Calculated properties

At the spin-polarised G0W0 from r2SCAN (with PBE+U's spin-orbit coupling added) level, CrSBr (space group Pmmn) (start: r²SCAN) shows a band gap by G0W0 from r2SCAN with spin-orbit coupling of 1.96 eV, a splitting of the conduction edge between the spins by G0W0 from r2SCAN with spin-orbit coupling of 0.84 eV and a margin from the conduction edge up to the lowest empty d level by G0W0 from r2SCAN with spin-orbit coupling of 0.00 eV.